Calculated properties

- BaLa2Co (space group P-3m1): r²SCAN elastic stiffness C11 40.7 GPa, elastic stiffness C12 22.2 GPa, elastic stiffness C13 11.0 GPa, elastic stiffness C33 28.0 GPa, elastic stiffness C44 9.5 GPa, elastic stiffness C14 -5.6 GPa
- Nb5Se2S2 (space group C2/m): r²SCAN elastic stiffness C11 224 GPa, elastic stiffness C12 78.8 GPa, elastic stiffness C13 82.8 GPa, elastic stiffness C22 234 GPa, elastic stiffness C23 79.0 GPa, elastic stiffness C33 236 GPa
- Sr6TeSe3S2 (space group C2/m): r²SCAN+rVV10 elastic stiffness C11 104 GPa, elastic stiffness C12 16.3 GPa, elastic stiffness C13 18.6 GPa, elastic stiffness C22 85.2 GPa, elastic stiffness C23 38.0 GPa, elastic stiffness C33 82.5 GPa
- tetragonal BaNi2As2: r²SCAN elastic stiffness C11 140 GPa, elastic stiffness C12 18.4 GPa, elastic stiffness C13 58.6 GPa, elastic stiffness C33 85.7 GPa, elastic stiffness C44 31.4 GPa, elastic stiffness C66 19.6 GPa
- Ce8Re13B12 (space group R-3m): r²SCAN elastic stiffness C11 366 GPa, elastic stiffness C12 139 GPa, elastic stiffness C13 172 GPa, elastic stiffness C33 315 GPa, elastic stiffness C44 70.6 GPa, elastic stiffness C14 3.5 GPa
- V2IrC (space group R3m): r²SCAN elastic stiffness C11 510 GPa, elastic stiffness C12 166 GPa, elastic stiffness C13 177 GPa, elastic stiffness C33 568 GPa, elastic stiffness C44 131 GPa, elastic stiffness C14 -5.6 GPa
- GaTiSbO6 (space group P4_2nm): r²SCAN elastic stiffness C11 284 GPa, elastic stiffness C12 180 GPa, elastic stiffness C13 159 GPa, elastic stiffness C33 460 GPa, elastic stiffness C44 117 GPa, elastic stiffness C66 216 GPa
- Ca2Mg3Cu2 (space group Cmmm): r²SCAN elastic stiffness C44 21.9 GPa, elastic stiffness C55 30.5 GPa, elastic stiffness C66 29.9 GPa